Calculated properties

Compound & System & Theory & Remark & Result \\
\hline
OH-covered wurtzite CoO(0001) (5.7 bridging OH/nm²) as a model for the native oxide on Co & MoO2Br2 adsorbed, 1.40 nm² of surface per supercell & r2SCAN+rVV10 & not checked against measurements; includes a rearrangement of the surface & molecular adsorption energy (negative if bound) -3.23 eV \\
Si0.5Ge0.5(100) carrying OH on the Si and H on the Ge of each dimer, alternately on either side of the row & reaction O-[C3H9Si]* + Hf(NMe2)4 → O-Hf(NMe2)3* + [C3H9Si]NMe2 (Hf(NMe2)4 = tetrakis(dimethylamido)hafnium) at a full inhibitor layer of (dimethylamino)trimethylsilane (bound by SiMe3(NMe2) + H* → SiC3H9* + C2H7N; 3.3 per nm²), less one molecule per cell,, surface cell area 1.22 nm², p = 10 Pa & transition-state theory on optB88-vdW//r2SCAN+rVV10 & not checked against measurements; from a constrained structure, not a true saddle; one random arrangement of the alloy; with estimated vibrations & log10 of the rate constant of the reaction from the adsorbed state in s⁻¹ (250 °C) -15.1 \\
amorphous Ta2O5 surface with an OH density of 4.7 nm⁻² & reaction MoCp2H2 → MoH(C5H5)2* + H* (MoCp2H2 = bis(cyclopentadienyl)dihydridomolybdenum), surface cell area 1.27 nm², p = 10 Pa & transition-state theory on rev-vdW-DF2//r2SCAN+rVV10 & this method missed its lab check on sticking probabilities; one patch of a glass that a learned potential made; the product can fall back, so it assumes a further step that takes 1 s; the slab has a lower form; with estimated vibrations & log10 of the net rate per site in s⁻¹, ignoring competing reactions (150 °C) -12.3; log10 of the net rate per site in s⁻¹, ignoring competing reactions (250 °C) -12.7; log10 of the net rate per site in s⁻¹, ignoring competing reactions (350 °C) -12.9; log10 of the net rate per site in s⁻¹, ignoring competing reactions (450 °C) -13.0 \\
amorphous HfO2 surface with an OH density of 6.7 nm⁻² & HfCl4 adsorbed on a full inhibitor layer of butyl(dimethylamino)dimethylsilane (bound by SiMe2(nBu)(NMe2) + H* → SiC6H15* + C2H7N; 2.5 per nm²), less one molecule per cell,, 1.19 nm² of surface per supercell & transition-state theory on rev-vdW-DF2//r2SCAN+rVV10 & not checked against measurements; one patch of a glass that a learned potential made; with estimated vibrations & Arrhenius activation energy of molecular desorption (250 °C) 1.36 eV; log10 of the rate constant of molecular desorption in s⁻¹ (150 °C) 1.3; log10 of the rate constant of molecular desorption in s⁻¹ (250 °C) 4.4; log10 of the rate constant of molecular desorption in s⁻¹ (350 °C) 6.5 \\
clean (0001) surface of ruthenium & HfCl4 adsorbed on a full inhibitor layer of butylsilane (bound by SiH3(nBu) → SiC4H10* + H2; 6.3 per nm²), 1.57 nm² of surface per supercell & r2SCAN+rVV10 & the reference layer relaxed to a lower form & shortest distance from the molecule's Hf to an inhibitor's H 3.04 Å; height of the precursor's Hf above the undisturbed layer's top heavy atom 3.5 Å; net Bader charge of the adsorbed molecule 0.00 e \\
bare TiN(100) & Mo(CO)6 adsorbed on a full inhibitor layer of diethyl sulfide (bound by Et2S → C2H5S* + C2H5*; 2.2 per nm²), less one molecule per cell,, 1.78 nm² cell & transition-state theory on r2SCAN+rVV10 & not checked against measurements; the inhibitors move aside, over an unknown barrier; with estimated vibrations & Arrhenius activation energy of molecular desorption (250 °C) 1.23 eV; log10 of the prefactor of molecular desorption in s⁻¹ (250 °C) 18.9; log10 of the rate constant of molecular desorption in s⁻¹ (150 °C) 4.2; log10 of the rate constant of molecular desorption in s⁻¹ (250 °C) 7.0; log10 of the rate constant of molecular desorption in s⁻¹ (350 °C) 8.9 \\
amorphous SiO2 surface with an OH density of 4.1 nm⁻² & bis(ethylcyclopentadienyl)ruthenium adsorbed on a full inhibitor layer of (dimethylamino)dimethyl(3,3,3-trifluoropropyl)silane (bound by SiMe2(C2H4CF3)(NMe2) + H* → SiC5H10F3* + C2H7N; 2.1 per nm²), 1.45 nm² of surface per supercell & optB88-vdW//r2SCAN+rVV10 & not checked against measurements; one patch of a glass that a learned potential made; the slab has a lower form & molecular adsorption energy (negative if bound) -1.09 eV \\
Si(110) surface with each topmost Si atom capped by one hydrogen atom & reaction Mo(CO)6 → Mo(CO)5* + CO, surface cell area 1.25 nm², p = 10 Pa & transition-state theory on optB88-vdW//r2SCAN+rVV10 & r2SCAN+rVV10 missed its lab check on sticking probabilities & Arrhenius activation energy of the reaction from the adsorbed state (250 °C) 1.43 eV; log10 of the rate constant of the reaction from the adsorbed state in s⁻¹ (250 °C) -0.6; log10 of the reverse rate constant in s⁻¹ (250 °C) 5.3; log10 of the reaction probability per collision (250 °C) -13.8 \\
disordered RuO2 layer on Ru(0001), with 3.8 OH per nm² (a model of ruthenium's native oxide) & reaction Hf(NMe2)4 → C8H23HfN4* + H* (by C-H scission; Hf(NMe2)4 = tetrakis(dimethylamido)hafnium) at a full inhibitor layer of bis(dimethylamino)dimethylsilane (bound by SiMe2(NMe2)2 + H* → SiC4H12N* + C2H7N; 1.9 per nm²), surface cell area 1.57 nm², p = 10 Pa & transition-state theory on optB88-vdW//r2SCAN+rVV10 & not checked against measurements; its electronic state is in doubt; one patch of a glass that a learned potential made; with estimated vibrations & log10 of the net rate per site in s⁻¹, ignoring competing reactions (150 °C) -4.6; log10 of the net rate per site in s⁻¹, ignoring competing reactions (250 °C) -4.7; log10 of the net rate per site in s⁻¹, ignoring competing reactions (350 °C) -4.8 \\
hydroxylated rutile SnO2(110), with 4.7 terminal OH and 4.7 bridging OH per nm² & reaction O-H* + MoOCl4 → O-MoCl4(OH)*, 1.29 nm² of surface per supercell & r2SCAN+rVV10 & other bonds change too; sensitive to the slab's thickness & length of the new H-O bond in the product 0.97 Å; length of the new Mo-O bond in the product 1.76 Å \\
amorphous InGaZnO4 with 6.9 OH per nm² & reaction O-H* + MoF6 → O-MoF5* + HF (with that O pulled off the surface in the product's settled form), 1.16 nm² cell, gas at 10 Pa & transition-state theory on ωB97M-V//r2SCAN+rVV10 & r2SCAN+rVV10 missed its lab check on sticking probabilities; a lower, reacted state exists; includes a rearrangement of the surface; one patch of a glass that a learned potential made; other bonds change too; the slab has a lower form; with estimated vibrations & Arrhenius activation energy of the reaction from the adsorbed state (250 °C) 1.08 eV; log10 of the rate constant of the reaction from the adsorbed state in s⁻¹ (250 °C) 3.1 \\
clean (110) surface of tungsten & TaCl5 adsorbed on a full inhibitor layer of butanethiol (bound by BuSH → C4H9S* + ½ H2; 6.1 per nm²), 1.48 nm² of surface per supercell & r2SCAN+rVV10 & - & shortest distance from the molecule's Ta to an inhibitor's H 2.76 Å; height of the precursor's Ta above the undisturbed layer's top heavy atom 3.4 Å; net Bader charge of the adsorbed molecule -0.37 e \\
Mo(110) + (2×1)-O(3-fold hollow) at θ = 1/2 & reaction MoO2Cl2 → MoO2Cl* + Cl* at a full inhibitor layer of (dimethylamino)trimethylsilane (bound by SiMe3(NMe2) → SiC3H9* + C2H6N*; 1.1 per nm²), surface cell area 1.82 nm², p = 10 Pa & transition-state theory on rev-vdW-DF2//r2SCAN+rVV10 & not checked against measurements; from a constrained structure, not a true saddle; the inhibitors move aside, over an unknown barrier; with estimated vibrations & Arrhenius activation energy of the reaction from the adsorbed state (400 °C) 0.21 eV; log10 of the rate constant of the reaction from the adsorbed state in s⁻¹ (400 °C) 11.7; log10 of the reverse rate constant in s⁻¹ (400 °C) 11.7; log10 of the forward rate per site in s⁻¹, ignoring the reverse reaction (400 °C) 4.2 \\
clean (110) surface of copper & reaction [C4H9S]* + MoCl5 → Cl* + [C4H9S]MoCl4 at a full inhibitor layer of butanethiol (bound by BuSH → C4H9S* + ½ H2; 5.6 per nm²), less one molecule per cell,, 1.08 nm² of surface per supercell & r2SCAN+rVV10 & not checked against measurements; from a constrained structure, not a true saddle; the top may be a constrained point on the way into the layer & transition-state energy (relative to the separated reactants) -1.32 eV \\
bare WC(0001) with an outermost W layer & reaction HfCp(NMe2)3 → Hf(C5H5)(NMe2)2* + NMe2* (HfCp(NMe2)3 = (cyclopentadienyl)tris(dimethylamido)hafnium), 0.88 nm² of surface per supercell & r2SCAN+rVV10 & crowded by its periodic images & Bader charge of the reacting W atom at the transition state 0.69 e; Bader charge of the reacting Hf atom at the transition state 2.02 e; Bader charge of the reacting N atom at the transition state -1.20 e \\
OH-terminated wurtzite ZnO(0001) with a bridging hydroxyl density of 5.6 nm⁻² & reaction [C4H9S]* + MoO2Cl2 → Cl* + [C4H9S]MoO2Cl at a full inhibitor layer of butanethiol (bound by BuSH + OH* → C4H9S* + H2O; 5.5 per nm²), less one molecule per cell,, 1.44 nm² of surface per supercell & rev-vdW-DF2//r2SCAN+rVV10 & not checked against measurements; in the adsorbed product the ligand only bridges to the surface; other bonds change too; the polar slab has an unscreened field & reaction energy (from the separated reactants to the adsorbed products) -0.38 eV \\